With PET-OMat-S (machine-learned potential), we obtain for V3AlC2 (space group P6_3/mmc, hexagonal) a bulk modulus B of 187 GPa.
Calculations on hcp In (space group P6_3/mmc, hexagonal) with PBE yield a bulk modulus B of 33 GPa. In experiments on In (fct, I4/mmm), the bulk modulus is 41.1 GPa.
Calculations on GeZn3O4 (space group P4/mmm) with MACE-MPA-0 (machine-learned potential) yield a bulk modulus B of 141 GPa.
Calculations on Al2SeS (space group R3m, rhombohedral) with PBE+D3 yield a bulk modulus B of 33 GPa.
Calculations on PdAs2 (space group Pa-3) with PBE yield a bulk modulus B of 111 GPa.
With SevenNet-l3i5 (machine-learned potential), we obtain for Ta4VN5 (space group I4/m, tetragonal) a bulk modulus B of 329 GPa.
With PBEsol, we obtain for TaCu (space group P4/mmm, tetragonal) a bulk modulus B of 208 GPa.
With r2SCAN, we obtain for InN a bulk modulus B of 139 GPa. Experimentally, it has a bulk modulus of 139 GPa (wurtzite, from measured elastic constants).